First-principles data

Compound & Symmetry & Case & Theory & Workfunction [eV] \\
\hline
TiAuAl(11$\bar{2}$0) surface & P6$_{3}$/mmc, no. 194 & t$_{film}$ = 4.4 Å & MGGAC & 4.7 \\